Q: What does r2SCAN give for CuNb2Ti [P4/nmm, no. 129]?
A: The relative spread of the superconducting gap over the Fermi surface (r2SCAN, with any SOC correction) is 76 %, the defect-free London length λL calculated with r2SCAN, including the spin-orbit correction if any is 55 nm, the intrinsic coherence length ξ0 (r²SCAN, SOC-corrected where applicable) is 25 nm, the r2SCAN λ⟨ω²⟩ with spin-orbit correction where applied is 314 meV² and the ω_log (r2SCAN, with any SOC correction) is 13.4 meV.

Task: estimate the r2SCAN result for Ga7Y2La5O21 [R3, no. 146].
Answer: highest longitudinal piezoelectric stress constant 3.16 C/m2, highest longitudinal piezoelectric charge constant 12.2 pC/N, maximum longitudinal piezoelectric voltage coefficient 29.3 mV m/N, maximum shear-mode piezoelectric charge coefficient 11.3 pC/N, hydrostatic piezoelectric coefficient dh 10.3 pC/N and maximum thickness-mode coupling k_t² for longitudinal bulk acoustic waves 8.8 %

Task: estimate the r2SCAN+U result for Cu2HfO4 [I41/a].
Answer: bulk elastic modulus 220 GPa

Q: What does r2SCAN with independent particles and HSE06's gap give for sillenite-type TiBi12O20?
A: The Abbe no. is 19.2, the spread in the absorption edge across light polarizations is 0.00 eV, the ion-clamped dielectric constant within the independent-particle approximation (IPA) is 5.33, the maximum theoretical power conversion efficiency (PCE) of a solar absorber layer 500 nm thick is 0.0 % and the linear absorption coefficient at a wavelength of 589 nm is 0.00 per μm.

Experiment gives AlF3 (phase not stated) a thermal conductivity of 0.31 W/(m K) (cross-plane, 0.194-0.544 um film on sapphire).
Task: estimate the Boltzmann equation in r2SCAN result for AlF3 [Fd-3m, no. 227] (temperature: 300).
Answer: avg. lattice thermal conductivity (LTC) at room temperature with the r2SCAN meta-GGA 14.0 W m⁻¹ K⁻¹, lattice contribution to the thermal conductivity along the least conducting axis at room temperature, calculated by solving the BTE with the r²SCAN functional 13.98 W m⁻¹ K⁻¹, κL anisotropy (max/min) at room temperature from the r²SCAN phonon BTE 1.00, average phonon linewidth-to-frequency ratio at room temperature from the Boltzmann transport equation with r2SCAN 1.00 % and proportion of κL due to wave-like phonon tunnelling at room temperature (Boltzmann equation, r2SCAN) 5.42 %

Q: What does PBEsol give for AlRh4Sc3 [P4/mmm, no. 123]?
A: The volume is 15.3 Å^3/atom.

Q: What does HSE06 give for NbTiCd2O6 [R-3, no. 148]?
A: The computed Eg (direct) is 3.06 eV and the crystallographic density Dx is 5.18 g/cm3.

Task: estimate the Meep, on r2SCAN result for Hf3InC [Pm-3m].
Answer: wire-grid polarizer extinction ratio at 365 nm 36.9 dB and wire-grid polarizer transmittance at 365 nm 67 %

Q: What does r2SCAN+rVV10 give for BiIn2K2Sb [Cm, no. 8]?
A: The crystallographic density Dx is 5.28 g/cm3, the energy relative to the most stable decomposition products is 2 meV atom⁻¹, the cohesive energy per atom is 2.54 eV per atom and the D(EF) is 0.01 per eV per atom.

Q: What does r2SCAN+U give for Ni4KO8 [I4/m, no. 87]?
A: The formation energy is -0.95 eV per atom.

Task: estimate the r2SCAN result for ZrBeO3 [R-3c, no. 167].
Answer: crystallographic density Dx 4.63 g/cm3 and energy relative to the most stable decomposition products 145 meV atom⁻¹

Task: estimate the r2SCAN result for Ni8FeHo7Sb8 [F-43m, no. 216].
Answer: formation energy -0.87 eV per atom